Simulation summary

Formula	Space group	System	Theory	Remark	E_f [eV/atom]
TaMoSe4	Pm	sheet, 1 layer	HSE06+D3(BJ)	doubtful: it includes the strain energy of another functional's geometry	-0.64
cubic HfFe5	F-43m	-	HSE06	-	-0.09
tetragonal AuSnSb2	I-42d	-	PBEsol	-	0.05
rhombohedral Mg2Al3GaO8	R-3m	-	PBEsol	-	-2.88